Calculated properties

Compound & Space group & Functional & Result \\
\hline
Li$_{3}$F$_{2}$Cl & #164 & DFT (PBEsol) & stiffness matrix element C33 99.21 GPa; stiffness matrix element C44 30.34 GPa; Poisson's ratio (Voigt–Reuss–Hill average) 0.287; longitudinal sound velocity v$_{l}$ (polycrystalline) 6.051 km s⁻¹; polycrystalline transverse sound velocity 3.305 km s⁻¹; Debye temperature from elastic constants 497.5 K \\
NiInBi & #186 & hybrid DFT (HSE06) & stiffness matrix element C33 103.6 GPa; stiffness matrix element C44 28.06 GPa; Poisson's ratio (Voigt–Reuss–Hill average) 0.338; longitudinal sound velocity v$_{l}$ (polycrystalline) 3.258 km s⁻¹; polycrystalline transverse sound velocity 1.611 km s⁻¹; Debye temperature from elastic constants 192.2 K \\
LiAsF$_{6}$ & #148 & DFT (PBEsol) & stiffness matrix element C33 52.32 GPa; stiffness matrix element C44 18.85 GPa; Poisson's ratio (Voigt–Reuss–Hill average) 0.125; longitudinal sound velocity v$_{l}$ (polycrystalline) 3.377 km s⁻¹; polycrystalline transverse sound velocity 2.211 km s⁻¹; Debye temperature from elastic constants 312.9 K \\
MnTlSn & #107 & DFT (PBEsol) & stiffness matrix element C33 53.53 GPa; stiffness matrix element C44 -13.84 GPa; largest local spin magnetic moment μ$_{spin}$ 3.646 μ_B \\
SrCaPt3Zn & R3m & DFT (PBEsol) & stiffness matrix element C33 189.2 GPa; stiffness matrix element C44 33.94 GPa; Poisson's ratio (Voigt–Reuss–Hill average) 0.316; longitudinal sound velocity v$_{l}$ (polycrystalline) 4.001 km s⁻¹; polycrystalline transverse sound velocity 2.074 km s⁻¹; Debye temperature from elastic constants 260.5 K \\
NaLaHf$_{2}$O$_{6}$ & #146 & HSE12s & stiffness matrix element C33 204.1 GPa; stiffness matrix element C44 73.84 GPa; Poisson's ratio (Voigt–Reuss–Hill average) 0.282; longitudinal sound velocity v$_{l}$ (polycrystalline) 5.816 km s⁻¹; polycrystalline transverse sound velocity 3.205 km s⁻¹; Debye temperature from elastic constants 449.8 K \\
CsCuC$_{2}$ & #123 & DFT (PBEsol) & stiffness matrix element C33 287.3 GPa; stiffness matrix element C44 0.78 GPa; Poisson's ratio (Voigt–Reuss–Hill average) 0.307 \\
YFClI & R3m & r²SCAN+D3(BJ) & stiffness matrix element C33 25.72 GPa; stiffness matrix element C44 6.23 GPa; Poisson's ratio (Voigt–Reuss–Hill average) 0.286 \\